DFT results

At the PBE level, B2 NiGa [No. 221] shows a bulk modulus of 152 GPa.